Calculated properties

compound  space group  method  result
Ag1 Pu3 S8 Tl4  R-3m  r2SCAN+rVV10  average Bader charge of Tl 0.60 e; average Bader charge of Ag 0.51 e; average Bader charge of Pu 1.90 e; average Bader charge of S -1.08 e
SrInSn2  P4/mmm  r2SCAN  C11 60.2 GPa; C12 31.4 GPa; C13 20.4 GPa; C33 101 GPa; C44 18.7 GPa; C66 17.9 GPa
Ga1 Li1 O4 V1  C2/m  r2SCAN+U shifted to the HSE06 gap  calculated absorption onset energy minus bandgap 0.12 eV; direct absorption onset at α = 10 μm⁻¹ 3.23 eV; α at 589 nm (direct transitions only) 0.00 per μm; ideal solar cell efficiency for a 0.5 μm thick absorber with direct absorption only 7.1 %
La6 Rh1 Zn5  Immm  r2SCAN  interband part of Im ε(ω) at a photon energy of 3 eV 9.8; interband part of Im ε(ω) at a photon energy of 5 eV 7.4
Sn3 Ti2 Zr3  P63/mcm  r2SCAN  ρ × λ (worst axis) 36.7 ×10⁻¹⁶ Ω m²
Ag1 P2 Rb5  P63/mmc  r2SCAN+rVV10  cell volume per atom 36 Å3/atom
Mn2 N1 Rh1  R3m  r2SCAN  minimum manganese–nitrogen bond distance d_min 2.03 Å; minimum manganese–rhodium bond distance d_min 2.64 Å
Hf2 Mg1 N6 Nb3  C2/m  r2SCAN  real permittivity ε′ at 633 nm -4.3; ε2 at 633 nm 14
Ag1 Pt3 Si4 Sr2  P-4m2  r2SCAN  shear modulus 50.1 GPa; elastic modulus 132 GPa; Poisson's ratio 0.31; density 8.71 g/cm³; K 118 GPa; universal anisotropy 0.40
Mo2P4O15  P21/c  r2SCAN+U  Mo 4d orbital occupancy per atom 3.5; barycentre of the filled part of the Mo 4d band referenced to the valence band edge Ev -4.35 eV; P 3p orbital occupancy per atom 1.0; barycentre of the filled part of the P 3p band referenced to the valence band edge Ev -6.40 eV; O 2p orbital occupancy per atom 4.9; barycentre of the filled part of the O 2p band referenced to the valence band edge Ev -3.89 eV
Nb3CSb  Cmcm  r2SCAN  minimum niobium–carbon bond distance d_min 2.15 Å; minimum niobium–antimony bond distance d_min 2.87 Å
In1 Pr1 Pt4  F-43m  r2SCAN  In 5p orbital occupancy per atom 1.8; normalized first moment of the occupied In 5p projected density of states about EF -4.10 eV
Pd1 Y2 Zn2  C2/m  r2SCAN  Y 4d orbital occupancy per atom 2.3; normalized first moment of the occupied Y 4d projected density of states about EF -1.82 eV; Pd 4d orbital occupancy per atom 9.4; normalized first moment of the occupied Pd 4d projected density of states about EF -3.39 eV; Zn 3d orbital occupancy per atom 9.9; normalized first moment of the occupied Zn 3d projected density of states about EF -7.32 eV
HgNi2TeO6  R3  r2SCAN+U  average Bader volume of Hg 17.2 Å^3; average Bader volume of Ni 9.1 Å^3; average Bader volume of Te 9.1 Å^3; average Bader volume of O 11.8 Å^3
Ba1 Pd1 Si1  P21/c  r2SCAN  Ba 5d PDOS at EF (states/eV/Ba atom) 0.35; Pd 4d PDOS at EF (states/eV/Pd atom) 0.17; Si 3p PDOS at EF (states/eV/Si atom) 0.48
phase Egg (AlSiO3(OH))  -  r2SCAN  formation energy from the elements -2.7 eV atom⁻¹